Computed values

Calculations on FeScO₃ in Amm2 with r2SCAN+SOC (remark: not the ground state) yield a net magnetization of 1.00 μB per atom.

With PBEsol, we obtain for Ga₂InAlN₃As in Cm (remark: doubtful: the gap is so narrow that the bands may be crossed or inverted) a calculated energy gap of 0.09 eV.

Calculations on VCsSe₂ in C2/c with HSE06 yield a maximum local spin moment of 1.989 μB.

Calculations on SnBaTeO₆ in P6̄c2 with PBEsol yield a second-order elastic constant C13 of 47.84 GPa, a second-order elastic constant C33 of 102.9 GPa, a second-order elastic constant C44 of 28.29 GPa, a Hill-averaged Poisson ratio of 0.319, a longitudinal acoustic velocity (polycrystalline average) of 4.990 km s⁻¹ and a polycrystalline transverse sound velocity of 2.572 km s⁻¹.

With r2SCAN, we obtain for Nb₂Ca₃O₈ in C2/m an atomic volume of 14.6 Å³/atom.

With LDA, we obtain for GeSbS₃ in R3̄ (remark: doubtful: the gap is so narrow that the bands may be inverted) an electron effective mass of 0.14 m0.

Calculations on ZrBa₆O₈ in Fm3̄m with SOGGA yield a ⟨ε_∞⟩ of 4.012, a direction-averaged n(0) of 2.003 and a signed birefringence (n_ε − n_ω) of 0.000.

Calculations on SnCu₄GeS₆ in Cm (+3% biaxial strain in the (100) plane) with r2SCAN yield an atomic volume of 19.9 Å³/atom.

With HSE06, we obtain for Cr₂NbC₂N in Amm2 a formation enthalpy of 0.06 eV/atom.

With evGW0@r2SCAN, we obtain for chalcopyrite LiInSe2 in I-42d a calculated E_g^dir of 3.129 eV. In experiments on LiInSe2 (Pna21), the band gap is 2.83 eV (298 K).

With PET-OMat-S (machine-learned potential), we obtain for Na₂KCsTe₂ in P4mm (+2.4% biaxial strain in the (110) plane) an atomic volume of 40.3 Å³/atom.

Calculations on SnZnCa₂ in P4/mmm with HSE06 yield a minimum optical phonon frequency ω_min at the Γ point (imaginary modes negative) of 37.20 cm-1.

With PBEsol+D3, we obtain for Mg₄Hg₂S₃Se₃ in P3m1 a calculated energy gap of 0.76 eV.

Calculations on AgPtMo₅Nb in Pmm2 with optB88-vdW yield an atomic volume of 16.2 Å³/atom.

Calculations on sulfuric acid in C2/c (at 3 GPa) with HSE06+D3(BJ) yield a calculated E_g^dir of 9.186 eV.

With PBEsol, we obtain for BiLu₂SbO₆ in R3 (-1% biaxial strain in the (0001) plane) an atomic volume of 15.1 Å³/atom.

Calculations on ZnPt₆Sb in Fm3̄m with SG4 yield an atomic volume of 15.3 Å³/atom.

With HSE06@PBE, we obtain for ZnMg₃O₄ in P4̄3m a calculated energy gap of 4.46 eV.

With vdW-DF-cx, we obtain for LiYSe2 in P4/mmm (on the lattice of LiYS2) a density of states N(E) averaged over approximately E_F ± 0.2 eV of 0.125 states/eV per atom.

With PBEsol, we obtain for CsRbPtH2 in R3m a minimum optical phonon frequency ω_min at the Γ point (imaginary modes negative) of 52.67 cm-1, a ⟨ε_∞⟩ of 3.457, a direction-averaged n(0) of 1.859 and a signed birefringence (n_ε − n_ω) of -0.088.

Calculations on Sc3GaN4 in Cmmm (-1.5% biaxial strain in the (010) plane) with SOGGA yield an atomic volume of 10.6 Å³/atom.

With HSE06, we obtain for MoW₂Nb₂Ta in Amm2 a calculated energy gap of 0.00 eV.

Calculations on Au₃La₃SbP₂H₃ in R3 with PET-OMAD-S (machine-learned potential) yield an atomic volume of 18.3 Å³/atom.

With r2SCAN, we obtain for Al₃Pt₂ in P3̄m1 a basal-plane ρ_e-ph at 300 K of 5.110 uOhm cm, a phonon-induced electrical resistivity in the c direction at 300 K of 9.370 uOhm cm, a total EPC strength λ of 0.173 and an electronic MFP λ_e (T = 300 K) of 30.62 nm.